- Pt<sub>4</sub>Cu (space group I4/m): MEAM (force field) min. optical phonon freq. at Γ (imag. as negative) 101.0 1/cm
- Hf<sub>2</sub>AgCu (space group P4mm): PBEsol min. optical phonon freq. at Γ (imag. as negative) 116.2 1/cm
- Ba<sub>2</sub>SrFeO<sub>6</sub> (space group I4/m): r2SCAN (remark: doubtful) min. optical phonon freq. at Γ (imag. as negative) 43.48 1/cm
- LiBaBi (space group P6<sub>3</sub>/mmc): SevenNet-0 (machine-learned potential) min. optical phonon freq. at Γ (imag. as negative) 42.10 1/cm
- BaCaZnIn (space group F-43m): PBEsol min. optical phonon freq. at Γ (imag. as negative) 63.58 1/cm
- Ba<sub>2</sub>Au (space group Fd-3m): SevenNet-0 (machine-learned potential) min. optical phonon freq. at Γ (imag. as negative) 25.53 1/cm
- Fe4Pd3Ni (space group C2/m): PBEsol min. optical phonon freq. at Γ (imag. as negative) 57.85 1/cm
- RaPbTeO6 (space group P312): PET-MAD-S 1.6 (machine-learned potential) min. optical phonon freq. at Γ (imag. as negative) 78.09 1/cm
- Ba<sub>2</sub>Y<sub>2</sub>Ge<sub>2</sub>O (space group I4/mmm): PBEsol min. optical phonon freq. at Γ (imag. as negative) 69.23 1/cm
- Pd<sub>7</sub>AlGe<sub>2</sub> (space group I4/mmm): PBEsol min. optical phonon freq. at Γ (imag. as negative) 80.69 1/cm
- Sr5Au4Ge (space group P4/mmm): PBEsol min. optical phonon freq. at Γ (imag. as negative) 29.03 1/cm
- Mg2Zn3Al2 (space group C2/m): SevenNet-l3i5 (machine-learned potential) (remark: doubtful: it relaxed to a cell whose proportions differ from the given one's by over 8%) min. optical phonon freq. at Γ (imag. as negative) 46.02 1/cm
- Y<sub>6</sub>PdCu<sub>5</sub> (space group Cmmm): PET-OMAD-S (machine-learned potential) min. optical phonon freq. at Γ (imag. as negative) 54.18 1/cm
- Mg5Ga4Al4 (space group I4/m): PBEsol min. optical phonon freq. at Γ (imag. as negative) 69.58 1/cm
- NbCo<sub>2</sub>Ni (space group R-3m): PBEsol min. optical phonon freq. at Γ (imag. as negative) 130.8 1/cm
- Li<sub>4</sub>IrO<sub>4</sub> (space group I4/m): MACE-MPA-0 (machine-learned potential) (remark: not the ground state; doubtful: it relaxed to a cell whose proportions differ from the given one's by over 8%) min. optical phonon freq. at Γ (imag. as negative) 162.0 1/cm